Simulation summary

According to DFT-r2SCAN, a CaSiTeO6(10-11) slab (P312) (remark: may be polar) has a surface energy γ of 1.21 J/m².

According to DFT-r2SCAN, the (110) surface of MnFeSi2 (P21) has a surface energy γ of 1.84 J/m².

At the DFT-r2SCAN level, a Zr6WRe2(001) slab (Cmcm) shows a surface energy γ of 1.91 J/m².

At the r2SCAN+rVV10 level, a NO2F(010) slab (Cc) shows a surface energy γ of 0.11 J/m².